crystal	system	method	result
monoclinic gallium oxide	defect pair of Al substituting for Ga and Be substituting for Ga (Al_Ga–Be_Ga), charge +1, spin 1, on the Ga site with 4 O at a mean 1.84 Å and the Ga site with 6 O at a mean 2.00 Å, about C1 symmetry, nucleus: Ga with 6 O at 1.91 to 2.18 Å, 2.18 Å from the atom with the most spin	r2SCAN on HSE06 geometries	e²qQ/h for ⁶⁹Ga 25.6 MHz; spin density integrated over the atom's Voronoi cell -0.006 electrons
wurtzite gallium nitride	defect pair of Fe substituting for Ga and Sc substituting for Ga (Fe_Ga–Sc_Ga), charge 0, spin 5/2, about C1 symmetry, nucleus: Ga with 4 N at 1.93 to 1.96 Å, 3.21 Å from the atom with the most spin	HSE06	e²qQ/h for ⁶⁹Ga -4.21 MHz; quadrupole asymmetry parameter 0.48; spin density integrated over the atom's Voronoi cell 0.011 electrons; s-orbital spin population in the atom's PAW sphere 0.002 electrons; site-projected net spin of p character (PAW sphere) 0.005 electrons; Nd↑ − Nd↓ in the atom's PAW sphere 0.004 electrons